DFT results

| crystal | space group | case | theory | remark | result |
|---|---|---|---|---|---|
| TaSi3C4 | P3m1, No. 156 | N_C (site 2 of 8), N doping level: 12.5% | WC | - | mean density of states in a window of roughly ±0.4 eV centred on EF 0.195 states/eV per atom |
| Zr2CN | Pm, No. 6 | Cl_C (site 2 of 4), Cl doping level: 12.5% | PBEsol | - | mean density of states in a window of roughly ±0.4 eV centred on EF 0.339 states/eV per atom |
| hexagonal TaB2 | - | - | LDA | - | mean density of states in a window of roughly ±0.4 eV centred on EF 0.312 states/eV per atom |
| ordered Ta0.25Nb0.75Cr2 | P3m1, No. 156 | - | optB88-vdW | - | mean density of states in a window of roughly ±0.4 eV centred on EF 1.081 states/eV per atom |
| ordered NbS1.5Te0.5 | Pmn21, No. 31 | - | r2SCAN | - | mean density of states in a window of roughly ±0.4 eV centred on EF 0.620 states/eV per atom |
| Zr2TiN3 | P-3m1, No. 164 | neutral V_Zr, supercell of 24 atoms | r2SCAN | - | mean density of states in a window of roughly ±0.4 eV centred on EF 0.315 states/eV per atom |
| Fe2Si | I4/mmm, No. 139 | - | PBEsol | - | mean density of states in a window of roughly ±0.4 eV centred on EF 0.860 states/eV per atom; spin polarization ratio near the Fermi energy 22.51 %; largest local spin magnetic moment μ_spin 1.178 μB |
| KMn2As2 | I4/mmm | - | LDA | doubtful | mean density of states in a window of roughly ±0.4 eV centred on EF 0.566 states/eV per atom |
| Ga2AlN2As | P3m1, No. 156 | - | PBEsol | - | mean density of states in a window of roughly ±0.4 eV centred on EF 0.173 states/eV per atom |
| TiSnSe4 | P21/m, No. 11 | - | PBE+D3(BJ) | - | mean density of states in a window of roughly ±0.4 eV centred on EF 0.285 states/eV per atom |
| ZrNbO4 | P-4m2 | - | LAK | doubtful | mean density of states in a window of roughly ±0.4 eV centred on EF 0.505 states/eV per atom |
| NaPt3B | P6/mmm, No. 191 | - | WC | - | mean density of states in a window of roughly ±0.4 eV centred on EF 0.286 states/eV per atom |
| MnFe3 | Cmmm, No. 65 | Co_Mn, Co doping level: 25% | LDA (VWN) | doubtful | mean density of states in a window of roughly ±0.4 eV centred on EF 1.132 states/eV per atom; spin polarization ratio near the Fermi energy 26.89 %; net spin magnetic moment per cell 30.82 μB; largest local spin magnetic moment μ_spin 2.285 μB |
| Al8C3Si3 | P-1 | neutral Si vacancy (8-fold site), 28-atom cell | PBEsol+D3 | - | mean density of states in a window of roughly ±0.4 eV centred on EF 0.247 states/eV per atom |
| PtSTe | P3m1, No. 156 | I_Te, 1 in every 9 substituted | LDA | - | mean density of states in a window of roughly ±0.4 eV centred on EF 0.328 states/eV per atom |
| L12 Cu3Pt | - | - | PBE | - | mean density of states in a window of roughly ±0.4 eV centred on EF 0.407 states/eV per atom |
| LiAg2Cd | Fm-3m | neutral Ag-on-Cd antisite, 32-atom cell | PBE | - | mean density of states in a window of roughly ±0.4 eV centred on EF 0.310 states/eV per atom |
| AgTaS3 | Cmcm, No. 63 | - | r2SCAN | - | mean density of states in a window of roughly ±0.4 eV centred on EF 0.048 states/eV per atom |
| B2 YZn | Pm-3m | Hg substituting for Zn, 1 in 16 | optB88-vdW | - | mean density of states in a window of roughly ±0.4 eV centred on EF 0.912 states/eV per atom |
| GaAl5 | C2/m, No. 12 | - | PBE | - | mean density of states in a window of roughly ±0.4 eV centred on EF 0.400 states/eV per atom |
| TaMoS2Te2 | P3m1, No. 156 | Bi_Te (next to 3 Mo), Bi doping level: 25% | r2SCAN+rVV10 | doubtful | mean density of states in a window of roughly ±0.4 eV centred on EF 0.574 states/eV per atom |
| NbSiC2 | P3m1, No. 156 | As_C (site 2 of 6), 1 in every 18 substituted | PBEsol | - | mean density of states in a window of roughly ±0.4 eV centred on EF 0.384 states/eV per atom |
| diamond cubic Sn | - | neutral Cu_i, supercell of 32 atoms | PBE | - | mean density of states in a window of roughly ±0.4 eV centred on EF 0.147 states/eV per atom |
| AgCuAs2Te2 | Pmn21 | - | PBE | - | mean density of states in a window of roughly ±0.4 eV centred on EF 0.244 states/eV per atom |